Y2InGaO6 (space group R3) by PBEsol -> volume 12.6 Å³/atom
CuPt-ordered Ga2PAs (space group R3m) by PBEsol -> density 4.773 g/cm³, mean distance to the nearest neighbour 2.379 Å, lattice constant a 3.922 Å, lattice constant c 19.22 Å, mean distance from the Ga site to its 4 nearest neighbours 2.403 Å
HfZr₃O₈ (space group No. 115), biaxially strained by -1.5% in the (001) plane by PBE -> energy relative to the unstrained cell 9.087 meV/atom, mean in-plane stress, positive in tension -8.404 GPa
HfMn₄Al₈ (space group No. 139) by PBE -> lattice constant a 8.668 Å, lattice constant c 4.886 Å, density 5.556 g/cm³, mean distance to the nearest neighbour 2.552 Å, shortest distance from Al to its first shell of neighbours 2.507 Å, longest distance from Al to its first shell of neighbours 3.135 Å
Fe₂Co₄GePb (space group No. 123) by PBE -> net moment 1.20 μB/atom
Al₅Co₃Ni₂ (space group No. 65) by PBE -> density 6.028 g/cm³, mean distance to the nearest neighbour 2.475 Å, lattice constant a 4.082 Å, lattice constant b 20.45 Å, lattice constant c 2.831 Å, mean distance from the Al site to its 12 nearest neighbours 2.609 Å
AgNiAsBr (space group No. 160), at a pressure of 6 GPa by PBE -> change in volume -8.419 %
TiPtAl₂ (space group No. 26) by PBEsol -> density of states within about 0.2 eV of the Fermi level 0.753 states/eV per atom
PtCuAsS₂ (space group No. 36), uniaxial strain ∥ [010]: +2.4% by r²SCAN -> energy relative to the unstrained cell 4.005 meV/atom, uniaxial stress, positive in tension 3.014 GPa
TaNbMo (space group P3m1) by PBE -> volume 17.3 Å³/atom
Pt₃RuGeSi₃ (space group No. 6), at a pressure of 16 GPa by PBEsol -> lattice constant a 5.384 Å, lattice constant b 3.443 Å, lattice constant c 5.977 Å, density 12.64 g/cm³, mean distance to the nearest neighbour 2.382 Å, mean distance from the Ru site to its 10 nearest neighbours 2.577 Å
AgCd2AlS4 (space group Pmn21), +3% biaxial strain in the (001) plane, other dimensions held by PBEsol -> energy relative to the unstrained cell 16.52 meV/atom, mean in-plane stress, positive in tension 3.843 GPa